Relaxed structures from a DFT study of interstitial H near the interface of Al2O3 on 4H-SiC(0001)

They can include metastable forms and reference structures, such as a clean host or a free molecule. Learned potentials proposed many of the starting structures, and made any amorphous part.

A periodic cell (Al50C75H5O81Si75, charge -1), relaxed in HSE06:
286
Lattice="11.0974 0 0 -0.4268 11.0892 0 0.2194 0.2714 24.2736" pbc="T T T"
C 8.188 0.788 0.114
C 4.297 4.451 0.166
C 6.512 6.682 0.248
C 0.446 8.211 0.209
C 2.622 10.345 0.248
C 0.118 0.125 0.309
C 5.193 1.501 0.284
C 2.253 2.331 0.266
C 10.341 3.091 0.26
C 7.325 3.727 0.267
C 3.469 7.523 0.269
C 8.7 8.922 0.28
C 5.608 9.611 0.26
C 1.294 5.249 0.396
C 9.473 5.978 0.448
Si 6.5 0.255 0.81
Si 3.494 0.971 0.839
Si 8.616 2.509 0.809
Si 5.604 3.256 0.837
Si 4.762 6.202 0.765
Si 6.92 8.41 0.839
Si 9.038 10.693 0.835
Si 0.482 1.865 0.91
Si 7.74 5.447 0.915
Si 1.732 7.029 0.857
Si 0.939 9.892 0.888
Si 2.656 4.049 0.96
Si 9.934 7.705 0.996
Si 3.921 9.202 0.964
Si 10.722 4.751 1.093
C 6.484 0.303 2.732
C 8.618 2.518 2.742
C 5.609 3.266 2.749
C 4.755 6.228 2.713
C 9.047 10.678 2.75
C 3.479 1.05 2.75
C 0.519 1.82 2.792
C 2.629 4.023 2.821
C 7.746 5.472 2.805
C 1.774 6.977 2.776
C 6.932 8.439 2.751
C 3.918 9.191 2.831
C 0.92 9.921 2.792
C 10.73 4.749 2.915
C 9.899 7.709 2.856
Si 1.783 0.555 3.399
Si 9.889 1.306 3.396
Si 6.903 2.03 3.364
Si 3.916 2.771 3.398
Si 9.007 4.235 3.443
Si 6.027 4.993 3.386
Si 3.065 5.759 3.402
Si 8.181 7.204 3.422
Si 5.208 7.947 3.381
Si 2.205 8.696 3.424
Si 10.316 9.446 3.42
Si 7.337 10.171 3.378
Si 4.35 10.917 3.397
Si 0.933 3.522 3.466
Si 0.083 6.49 3.466
C 1.778 0.56 5.298
C 9.887 1.306 5.298
C 6.896 2.037 5.277
C 3.911 2.777 5.299
C 0.929 3.517 5.341
C 9.02 4.249 5.329
C 6.033 5 5.29
C 3.059 5.745 5.305
C 0.076 6.48 5.345
C 8.176 7.212 5.316
C 5.197 7.949 5.29
C 2.202 8.69 5.319
C 10.31 9.443 5.312
C 7.327 10.17 5.283
C 4.339 10.918 5.295
Si 6.472 0.312 5.907
Si 3.483 1.054 5.916
Si 0.499 1.787 5.93
Si 8.593 2.526 5.927
Si 5.622 3.274 5.909
Si 2.639 4.017 5.931
Si 10.735 4.75 5.945
Si 7.74 5.489 5.93
Si 4.765 6.233 5.926
Si 1.782 6.969 5.949
Si 9.883 7.716 5.934
Si 6.896 8.448 5.924
Si 3.916 9.187 5.919
Si 0.923 9.924 5.928
Si 9.028 10.67 5.92
C 6.462 0.309 7.797
C 3.479 1.056 7.802
C 0.496 1.785 7.815
C 8.586 2.529 7.819
C 5.624 3.281 7.803
C 2.632 4.016 7.822
C 10.732 4.748 7.829
C 7.748 5.496 7.815
C 4.762 6.235 7.819
C 1.778 6.961 7.837
C 9.881 7.716 7.814
C 6.888 8.452 7.815
C 3.909 9.189 7.819
C 0.923 9.916 7.815
C 9.024 10.67 7.807
Si 8.157 0.798 8.435
Si 5.191 1.552 8.415
Si 2.206 2.288 8.435
Si 10.3 3.013 8.431
Si 4.343 4.507 8.44
Si 8.595 8.943 8.442
Si 2.625 10.423 8.444
Si 10.74 11.143 8.434
Si 7.324 3.786 8.46
Si 1.343 5.236 8.464
Si 9.454 5.997 8.45
Si 6.473 6.723 8.456
Si 3.482 7.466 8.46
Si 0.49 8.19 8.455
Si 5.612 9.681 8.463
C 8.136 0.79 10.329
C 5.185 1.566 10.284
C 2.206 2.295 10.339
C 10.286 2.998 10.309
C 4.339 4.502 10.338
C 9.465 6.012 10.325
C 6.474 6.721 10.338
C 8.587 8.948 10.319
C 2.619 10.435 10.344
C 10.742 11.129 10.32
C 7.331 3.805 10.386
C 1.331 5.219 10.375
C 3.47 7.466 10.361
C 0.495 8.177 10.351
C 5.6 9.683 10.378
Si 3.491 1.075 10.93
Si 0.487 1.775 10.895
Si 8.577 2.507 10.889
Si 5.624 3.274 10.93
Si 2.632 4.014 10.937
Si 4.774 6.236 10.944
Si 9.015 10.663 10.911
Si 6.42 0.328 10.973
Si 10.687 4.731 10.956
Si 7.789 5.559 11.037
Si 1.766 6.937 10.969
Si 9.869 7.734 10.966
Si 6.886 8.44 10.995
Si 3.89 9.196 10.969
Si 0.922 9.896 10.957
H 0.509 1.741 12.372
H 4.746 6.202 12.436
O 8.477 2.402 12.548
O 10.534 4.638 12.537
O 9.102 10.727 12.546
O 6.218 0.467 12.616
O 3.606 1.168 12.593
O 5.596 3.169 12.606
O 2.772 4.02 12.615
O 1.852 6.891 12.633
O 9.762 7.899 12.619
O 6.919 8.314 12.591
O 3.772 9.317 12.615
O 0.914 9.703 12.604
O 7.972 5.742 12.662
Al 3.985 2.87 13.536
Al 4.269 10.925 13.541
Al 8.091 7.424 13.555
Al 6.915 2.236 13.657
Al 9.351 4.049 13.697
Al 2.072 8.524 13.665
Al 10.158 9.413 13.713
Al 9.569 1.014 13.777
Al 2.555 5.423 13.922
O 10.325 2.587 14.194
O 7.703 3.705 14.521
O 10.451 11.082 14.465
O 7.958 0.974 14.595
O 4.98 1.764 14.591
O 8.704 8.849 14.628
O 2.75 10.144 14.615
O 3.885 4.342 14.724
O 2.906 7.089 14.718
O 0.529 8.827 14.797
O 1.992 1.617 14.891
O 1.239 4.561 14.925
Al 1.08 10.973 14.876
Al 0.724 2.791 15.08
O 9.701 5.186 15.1
O 5.238 10.321 15.072
O 7.563 6.797 15.224
Al 7.779 5.085 15.662
Al 6.666 11.15 15.796
Al 0.115 5.528 15.922
Al 3.906 9.574 16.04
Al 8.128 8.317 16.234
Al 4.665 1.446 16.295
Al 4.361 4.399 16.421
Al 2.868 7.178 16.482
O 6.149 4.36 16.585
O 1.009 6.893 16.603
Al 0.434 8.64 16.65
O 11.057 2.421 16.699
O 0.619 10.642 16.682
O 6.345 1.403 16.786
O 4.555 7.952 16.83
O 2.354 8.897 16.886
O 7.385 9.982 16.919
O 3.586 11.077 16.986
O 9.728 8.413 17.081
O 3.981 2.82 17.196
O 8.591 4.864 17.309
O 3.192 5.549 17.257
Al 6.918 2.954 17.512
Al 0.372 0.97 17.558
Al 9.92 3.578 17.631
O 0.179 4.798 17.566
O 8.568 2.376 17.704
O 7.252 7.365 17.75
Al 2.093 10.553 17.816
O 1.956 1.153 18.301
Al 5.565 7.624 18.276
Al 1.719 5.311 18.354
Al 8.325 6.152 18.46
Al 3.209 2.3 18.736
O 0.509 8.875 18.669
Al 7.131 10.226 18.715
O 10.395 0.473 18.874
Al 9.881 8.576 18.872
O 5.628 9.324 18.965
O 2.11 3.685 19.145
O 6.37 3.36 19.154
Al 8.973 1.62 19.325
O 10.186 3.07 19.34
O 9.688 6.883 19.319
O 7.384 0.75 19.415
O 2.593 10.089 19.396
O 5.332 6.265 19.549
O 8.392 9.326 19.576
O 1.603 6.492 19.701
O 4.372 1.436 19.753
Al 1.817 8.427 19.844
O 7.909 5.354 19.932
Al 4.208 9.743 19.904
Al 0.66 3.157 20.044
O 3.607 8.054 19.957
Al 6.214 4.839 20.202
Al 5.818 2.208 20.395
Al 10.85 0.281 20.65
O 0.93 1.63 20.855
H 3.453 0.665 21.038
Al 9.314 6.176 20.958
Al 4.389 6.94 20.996
O 9.385 1.117 21.125
O 4.892 3.643 21.136
O 10.333 9.656 21.068
O 0.601 4.353 21.265
Al 1.412 5.97 21.475
Al 8.566 9.203 21.456
O 1.636 8.828 21.633
O 4.458 10.14 21.576
O 3.274 5.75 21.718
O 10.903 6.9 21.716
O 8.288 7.435 21.687
O 2.965 0.393 21.846
O 7.111 2.312 21.796
O 5.726 7.808 21.801
O 6.532 5.206 22
O 7.203 10.261 21.98
O 9.21 4.676 22.094
Al 8.141 0.885 22.36
Al 1.774 1.484 22.395
Al 3.985 4.28 22.523
Al 0.028 8.575 22.488
Al 7.624 3.923 22.587
Al 6.918 6.814 22.589
Al 5.681 9.442 22.601
Al 2.894 9.826 22.596
Al 10.799 4.315 22.814
O 2.64 2.908 23.035
O 0.512 0.565 23.15
O 3.705 8.256 23.166
O 9.373 9.175 23.16
O 1.151 5.371 23.277
H 5.397 1.768 23.46
H 9.748 6.324 23.635

A periodic cell (Al50C75H4O81Si75), relaxed in r2SCAN:
285
Lattice="11.0974 0 0 -0.4268 11.0892 0 0.2194 0.2714 24.2736" pbc="T T T"
C 8.185 0.805 0.11
C 4.288 4.471 0.123
C 0.455 8.239 0.137
C 6.487 6.707 0.2
C 8.692 8.95 0.214
C 5.58 9.645 0.206
C 2.601 10.408 0.183
C 0.057 0.178 0.331
C 5.185 1.531 0.269
C 2.256 2.333 0.259
C 10.341 3.143 0.257
C 7.321 3.747 0.251
C 3.454 7.557 0.287
C 1.287 5.283 0.387
C 9.462 6.013 0.425
Si 6.498 0.279 0.786
Si 8.626 2.537 0.799
Si 5.611 3.278 0.824
Si 4.764 6.212 0.759
Si 6.895 8.438 0.784
Si 0.945 9.933 0.848
Si 3.501 0.996 0.861
Si 0.49 1.926 0.914
Si 2.678 4.057 0.936
Si 7.729 5.471 0.885
Si 1.735 7.057 0.876
Si 3.917 9.264 0.933
Si 9.011 10.723 0.864
Si 9.939 7.734 0.952
Si 10.706 4.776 1.089
C 6.473 0.329 2.716
C 8.611 2.546 2.733
C 5.599 3.293 2.736
C 4.744 6.251 2.699
C 6.919 8.47 2.713
C 3.476 1.075 2.759
C 0.513 1.855 2.794
C 2.62 4.046 2.801
C 7.734 5.502 2.78
C 1.76 7.008 2.776
C 9.892 7.743 2.817
C 3.902 9.229 2.802
C 0.905 9.954 2.757
C 9.03 10.699 2.757
C 10.721 4.783 2.909
Si 1.777 0.586 3.404
Si 9.883 1.336 3.399
Si 6.899 2.054 3.361
Si 3.914 2.796 3.403
Si 8.998 4.264 3.439
Si 6.024 5.018 3.384
Si 3.059 5.781 3.404
Si 8.171 7.233 3.4
Si 5.2 7.975 3.364
Si 2.198 8.732 3.416
Si 10.308 9.471 3.416
Si 7.322 10.193 3.377
Si 4.35 10.945 3.403
Si 0.927 3.556 3.471
Si 0.067 6.519 3.465
C 1.768 0.584 5.297
C 9.879 1.333 5.297
C 6.887 2.063 5.272
C 3.902 2.805 5.298
C 0.921 3.547 5.341
C 9.01 4.277 5.324
C 6.025 5.026 5.284
C 3.048 5.77 5.301
C 0.063 6.509 5.339
C 8.168 7.24 5.298
C 5.187 7.975 5.274
C 2.193 8.72 5.307
C 10.303 9.468 5.305
C 7.316 10.194 5.278
C 4.333 10.944 5.293
Si 6.464 0.338 5.915
Si 3.473 1.079 5.924
Si 0.488 1.814 5.939
Si 8.583 2.555 5.934
Si 5.613 3.301 5.918
Si 2.628 4.043 5.944
Si 7.731 5.519 5.934
Si 4.755 6.26 5.929
Si 9.87 7.744 5.94
Si 6.886 8.473 5.924
Si 3.906 9.212 5.923
Si 0.912 9.95 5.936
Si 9.019 10.695 5.925
Si 10.722 4.779 5.954
Si 1.77 6.997 5.953
C 6.456 0.334 7.798
C 3.472 1.079 7.803
C 0.488 1.809 7.819
C 8.579 2.554 7.822
C 5.616 3.305 7.807
C 2.624 4.039 7.829
C 10.723 4.773 7.833
C 7.74 5.521 7.818
C 4.753 6.258 7.818
C 1.767 6.985 7.838
C 9.871 7.739 7.816
C 6.88 8.473 7.812
C 3.901 9.211 7.817
C 0.915 9.939 7.817
C 9.017 10.692 7.808
Si 8.151 0.823 8.446
Si 5.183 1.576 8.427
Si 10.292 3.038 8.446
Si 10.732 11.167 8.449
Si 2.198 2.311 8.45
Si 7.314 3.811 8.475
Si 4.334 4.531 8.456
Si 1.332 5.259 8.477
Si 9.443 6.022 8.468
Si 6.461 6.748 8.468
Si 3.473 7.489 8.469
Si 0.478 8.215 8.468
Si 8.585 8.967 8.455
Si 5.605 9.704 8.468
Si 2.617 10.445 8.454
C 8.135 0.813 10.335
C 5.179 1.586 10.292
C 10.281 3.021 10.321
C 9.454 6.034 10.342
C 6.462 6.745 10.347
C 8.579 8.969 10.33
C 2.615 10.452 10.346
C 10.737 11.15 10.334
C 2.201 2.312 10.351
C 7.321 3.826 10.399
C 4.33 4.523 10.351
C 1.322 5.238 10.385
C 3.461 7.486 10.366
C 0.482 8.201 10.36
C 5.597 9.705 10.374
Si 3.488 1.087 10.945
Si 0.482 1.796 10.915
Si 8.573 2.53 10.908
Si 9.01 10.681 10.932
Si 6.421 0.347 10.981
Si 5.613 3.292 10.959
Si 2.624 4.031 10.958
Si 10.678 4.753 10.981
Si 4.764 6.257 10.966
Si 1.753 6.958 10.982
Si 9.859 7.755 10.995
Si 6.877 8.463 11.014
Si 3.892 9.214 10.979
Si 0.923 9.915 10.979
Si 7.774 5.582 11.062
H 0.506 1.764 12.392
H 4.735 6.226 12.456
O 6.23 0.481 12.622
O 3.607 1.159 12.606
O 8.484 2.423 12.563
O 5.574 3.172 12.628
O 2.755 4.02 12.631
O 10.519 4.658 12.563
O 1.821 6.909 12.637
O 9.742 7.92 12.646
O 6.901 8.345 12.61
O 3.803 9.329 12.618
O 0.939 9.725 12.62
O 9.09 10.738 12.564
O 7.938 5.774 12.684
Al 3.945 2.831 13.585
Al 8.054 7.447 13.603
Al 4.288 10.915 13.555
Al 6.903 2.237 13.678
Al 9.354 4.043 13.734
Al 2.046 8.504 13.693
Al 9.584 1.023 13.798
Al 10.13 9.409 13.769
Al 2.556 5.4 13.954
O 10.335 2.594 14.231
O 7.704 3.698 14.537
O 10.471 11.089 14.472
O 7.975 0.98 14.597
O 5.006 1.749 14.614
O 2.763 10.135 14.625
O 3.876 4.306 14.747
O 2.913 7.07 14.707
O 8.66 8.872 14.675
O 2.038 1.646 14.841
O 0.503 8.792 14.801
O 1.226 4.557 14.937
Al 1.11 10.996 14.865
Al 0.747 2.79 15.104
O 9.672 5.192 15.137
O 5.269 10.325 15.068
O 7.544 6.801 15.27
Al 7.758 5.083 15.683
Al 6.707 11.14 15.794
Al 0.1 5.522 15.936
Al 3.946 9.552 16.035
Al 4.743 1.418 16.332
Al 8.078 8.322 16.308
Al 4.399 4.371 16.434
Al 2.894 7.161 16.474
O 6.176 4.339 16.564
O 1.021 6.87 16.582
O 11.132 2.394 16.735
Al 0.411 8.601 16.659
O 0.665 10.647 16.66
O 6.427 1.402 16.808
O 4.579 7.97 16.775
O 2.366 8.872 16.87
O 7.385 10.005 16.956
O 3.643 11.041 17.022
O 9.702 8.415 17.115
O 4.042 2.784 17.229
O 3.219 5.518 17.229
O 8.532 4.778 17.37
Al 7.07 2.978 17.484
Al 0.464 0.949 17.593
O 0.184 4.766 17.572
Al 9.969 3.531 17.703
O 8.678 2.27 17.782
O 7.137 7.415 17.83
Al 2.113 10.476 17.799
O 2.064 1.094 18.325
Al 1.767 5.214 18.309
Al 5.352 7.739 18.395
Al 8.219 6.16 18.484
O 0.548 8.802 18.603
Al 7.092 10.264 18.728
Al 3.309 2.234 18.765
O 10.575 0.37 18.939
Al 9.902 8.594 18.933
O 5.517 9.553 19.022
O 6.416 3.302 19.098
O 2.207 3.625 19.14
O 9.612 6.889 19.326
Al 9.17 1.506 19.415
O 10.295 3.002 19.41
O 2.574 9.994 19.411
O 7.437 0.796 19.542
O 5.414 6.142 19.532
O 3.726 7.838 19.503
O 1.588 6.397 19.601
Al 1.961 8.252 19.62
O 8.345 9.359 19.564
O 4.594 1.191 19.657
Al 4.184 10.449 19.837
O 7.921 5.273 19.96
Al 0.779 3.152 20.109
Al 6.225 4.728 20.185
Al 6.092 2.041 20.29
Al 10.771 11.175 20.721
Al 4.376 6.881 20.794
O 1.108 1.64 20.878
Al 9.259 6.14 20.946
O 10.347 9.396 20.936
O 4.954 3.442 21.085
O 9.588 0.861 21.168
O 0.701 4.397 21.271
Al 1.461 6.108 21.42
Al 8.515 9.198 21.393
O 1.751 8.165 21.489
O 3.342 5.691 21.632
O 4.211 10.214 21.603
O 8.217 7.428 21.681
O 5.603 7.829 21.731
O 7.28 2.287 21.774
O 10.798 6.759 21.767
O 1.397 10.637 21.862
O 6.474 5.155 22.008
O 7.126 10.258 21.954
O 9.219 4.638 22.096
Al 8.259 0.831 22.341
Al 0.041 8.454 22.342
Al 1.837 1.218 22.414
Al 4.067 4.228 22.419
Al 6.806 6.819 22.515
Al 5.555 9.486 22.514
Al 2.693 9.595 22.474
Al 7.65 3.912 22.567
Al 10.845 4.364 22.762
O 2.729 2.686 23.019
O 9.364 9.241 23.102
O 3.673 8.249 23.197
O 0.315 0.916 23.273
O 1.222 5.402 23.28
H 5.372 1.791 23.444
H 9.732 6.333 23.61
